* rhombohedral Cu3AsS3(11-20) surface in R3c: r2SCAN+rVV10 surface energy 0.57 J/m2
* rhombohedral indium molybdenum sulfide InMoS2 in R-3m: r2SCAN+rVV10 formation energy -0.71 eV/atom